First-principles data

compound & space group & system & functional & valence band maximum below the vacuum level [eV] \\
\hline
NaSb & P2_1/c, #14 & (0 0 1) slab, d_slab = 11.0 Å & DFT (LDA) & 3.69 \\
zinc blende AlP & - & (1 1 0) slab, d_slab = 7.8 Å & DFT-r2SCAN & 6.03 \\